First-principles data

formula & system & theory & remark & shortest bond length Zn-O [Å] & longest bond length Zn-O [Å] & bond length Zn-O (to the adsorbate) [Å] \\
\hline
bare (10-10) facet of hexagonal wurtzite ZnO & surface Zn atom (bonded to 3 O, and to O of the adsorbate; level with the adsorbate-free surface's top heavy atom) beside the adsorbed product of the step AlMe2(OiPr) → AlMe(OiPr)* + Me*, 0.75 nm⁻² coverage & r²SCAN+rVV10 & the product may have lower forms & 1.87 & 2.00 & 2.05 \\